Calculated properties

clean Si(001)-(2×1) surface, band of the wag of SiH2 bonded to two Ge (one mode per cell) at the reacting site after the step SiH2(g) → SiH2* (at neighbouring atoms of two dimers in one row (bare Ge and bare Ge)), 2.4 nm² cell by PBEsol (remark: not checked against measurements; the product may have lower forms) → infrared intensity (per cell, field normal to the surface) 0.1 km/mol